First-principles data

amorphous gallium-zinc oxide (1:1 Ga:Zn), Zn atom (bonded to 5 O; 2.69 Å from the defect) at an O vacancy (charge 0; the missing O was bonded to 2 Ga and 1 Zn; nearest metals Ga at 1.2 Å, Ga at 1.7 Å, Zn at 2.7 Å, Ga at 3.1 Å and Zn at 3.3 Å)
functional: HSE06 on r2SCAN geometries
remark: such values missed their lab check; a learned potential made the glass
C_Q(⁶⁷Zn): -30.5 MHz

an extra Mo atom in amorphous Y2O3, charge +5, Fermi level at mid-gap, mean over cells' lowest sites
functional: PBEsol on r2SCAN geometries
remark: not checked against measurements; a learned potential made the glass; the glass settled further in some cells
solution energy relative to bulk Mo: 1.47 eV
solution energy relative to a free molybdenum atom: -5.65 eV

interstitial O in amorphous In-Ga oxide (In:Ga = 1:2), at a site where it rests at charge 0 as a peroxide ion, with O bonded to Ga at 1.95 Å, In at 2.18 Å, and O bonded to In at 2.14 Å, In at 2.15 Å
functional: DFT (r2SCAN)
remark: a learned potential made the glass; not checked against measurements, and a related check on crystals missed; a single hole may be bound too weakly; one site in one model; includes a lasting rearrangement of the glass
effective U parameter (correlation energy): -1.06 eV

alpha-quartz SiO$_2$, fluorine–hafnium defect pair (F$_{i}$–Hf$_{Si}$), N↑ − N↓ equivalent to 1 μB at q = 0 and 0 μB at q = -1, higher-lying local minimum at q = 0
functional: DFT (r2SCAN)
remark: such barriers missed their lab check, and real ones can be far lower
classical barrier for electron capture at charge state 0 (configuration-coordinate diagram): 1.18 eV